Calculated properties

Crystal  Space group  Functional  Average interband ε₂ between 800 and 2500 nm
Ba$_2$Ir$_2$As$_2$N  P-1  DFT (r2SCAN)  21
FeRh$_4$Zn$_2$Ge  P4/mmm  DFT (r2SCAN)  25
RbNaPdSb$_2$  Cmcm  r2SCAN+rVV10  15
TiNiRhSn  I-4m2  DFT (r2SCAN)  29